Within PBE, VNb2TaSe8 [Cmmm] is found to have a formation energy per atom of -0.62 eV per atom.

Within MACE-MPA-0 (machine-learned potential), BaSrCrBiSe₆ [F4̄3m] is found to have a formation energy per atom of -0.82 eV per atom.

Within LDA, FeCoNi₂ [Cm] is found to have a formation energy per atom of 0.00 eV per atom.

Experiment gives CdTe (F-43m) a formation enthalpy of -92 kJ/mol (298 K). zinc-blende CdTe [F-43m] was studied in PBEsol+D3(BJ), where its formation energy per atom equals -0.20 eV per atom.

Within LDA, Hg2SSe [Amm2] (remark: doubtful: it includes the strain energy of another functional's geometry) is found to have a formation energy per atom of -0.10 eV per atom.

Within LDA, RbKAl2Br8 [Cmmm] is found to have a formation energy per atom of -1.59 eV per atom.

Ge₇C [P3m1] was studied in PBE, where its formation energy per atom equals 0.34 eV per atom.

In the lab, TaC (Fm-3m) shows a formation enthalpy of -35 kcal/mol (298 K). Within r2SCAN, tantalum carbide [P6₃mc] (started as P63mc (form 2)) (remark: doubtful: it includes the strain energy of another functional's geometry) is found to have a formation energy per atom of -0.21 eV per atom.